Be2Ge2SbAs3 in C2, (110) surface by r²SCAN => surface energy 0.8 J/m2
Pb2Sr2TeSe3 in I4/mmm by r²SCAN+rVV10 => modulus of elasticity in shear 27 GPa, E 67 GPa
IrCa3O6 in R-3 by r²SCAN => ρ 4.91 g/cm^3, energy relative to competing phases -48 meV atom⁻¹, cohesive energy 5.41 eV per atom
Nb6Sb4HTe10 in Cm, spin-unpolarized by r²SCAN+rVV10 => ρ 7.93 g/cm^3, cohesive energy 4.18 eV per atom, N(E_F) 0.318 per eV per atom
AuPt4Fe5 in P4/nmm by r²SCAN => ρ 14.76 g/cm^3, energy relative to competing phases 19 meV atom⁻¹, cohesive energy 5.21 eV per atom, N(E_F) 0.59 per eV per atom
Ca2Th2Ge3 in I213 by r²SCAN => calculated band gap E_g 0.0 eV
SnRh3 in Pm-3m by r²SCAN => formation enthalpy -0.2 eV per atom
Cu3Y8LiP4O8 in P-3m1 by r²SCAN => net spin moment 0.0 μB/atom
Hf5As4 in P-3m1, (01-13) surface plane by r²SCAN => surface energy 1.3 J/m2
In2SrP2 in P63/mmc, (20-21) surface plane by r²SCAN+rVV10 (remark: may be polar) => surface energy 0.9 J/m2
Bi2Ce4O in I4/mmm, (2 1 1) surface plane by RPBE => E_ads(N) from RPBE -2.52 eV
Sn2MgSrO6 in R-3 by r²SCAN+rVV10 => formation enthalpy -2.4 eV per atom
NiP2 (nickel diphosphide) in Pnnm, (1 0 1) surface plane, slab: large by RPBE => ΔE_COOH* (RPBE) -0.26 eV, ΔE_HCOO* (RPBE) -0.33 eV, E_ads(COOH) − E_ads(HCOO) (RPBE) 0.07 eV
AgZn4S4Cl in P213 by r²SCAN+rVV10 => modulus of elasticity in shear 21 GPa, E 53 GPa
CaTi36Si17N18 in P-6m2 by r²SCAN => formation enthalpy -1.3 eV per atom
ThCaTe2 in P4/mmm by r²SCAN+rVV10 => modulus of elasticity in shear 28 GPa, E 74 GPa